Simulation summary

diffusive transport of tantalum along the Rh(111)/TiN(111) coincidence interface (TiN terminated by N), 16:13 surface unit cells, twist angle 13.9°, in-plane strain in TiN of -0.4% and -0.4% by GGA-PBEsol (remark: the same calculation in r2SCAN missed its lab check; an idealized interface) → E_seg relative to the most stable bulk Rh site (negative = bound) -1.19 eV
As dangling bond (back-bonds to one As, one Ga and one In) near Al2O3 on In0.5Ga0.5As(001) with an As-terminated surface, 1.4 Å into the In0.5Ga0.5As from interface 2, the lower As-terminated (001) face of In0.5Ga0.5As against Al2O3, total charge 0, reaction: As-H + H2O → As-OH + H2 by r²SCAN (remark: one path at one site in one model; an end point may not be fully relaxed; may include a change elsewhere in the stack; the path dips below its start; not checked against measurements) → E_rel of the initial state (ref. charge-neutral passivated site alone and free H2O) -0.74 eV
amorphous oxide with a metal composition of In:Ga:Zn = 1:3:6, O vacancy holding one H (charge -1; with two electrons trapped on metals) by r²SCAN (remark: not checked against measurements; a learned potential made the glass; without the cell's charged background, about 0.2 eV higher per unit of positive charge; with the core hole its sign may differ; some sites may ionize in a larger cell; some sites aren't minima in HSE06; some sites include a lasting rearrangement of the glass; most sites are probably less stable than at charge +1) → ΔBE(O 1s) (initial state, with defect minus without for the same atoms, mean over O at r ≤ 4 Å from the defect, 31-site average) -0.09 eV, defect-induced change in the average initial-state 1s binding energy of the same oxygen atoms within 4 Å of the defect (minimum across 31 sites) -0.22 eV, defect-induced change in the average initial-state 1s binding energy of the same oxygen atoms within 4 Å of the defect (maximum across 31 sites) 0.18 eV
Zn2SnO4 (P4122) with 3.12% of the Zn atoms replaced by Hf (7.7×10²⁰ cm⁻³), periodically repeated neutral dopants, site with 6 O neighbors, r2SCAN lattice constants of the pristine host, no SOC by LAK on r2SCAN geometries (remark: not checked against measurements) → valence-band shift ΔE_v relative to the undoped crystal, aligned at the host cores -0.013 eV, Bloch character retained by the valence band edge 86 %, percentage contribution of hafnium to the valence band maximum (VBM) 0.0 %, CBM energy of the doped crystal relative to the pristine CBM, after alignment at the host cores -0.051 eV, Bloch character retained by the conduction band edge 99 %, Hf contribution to the conduction band minimum 0.7 %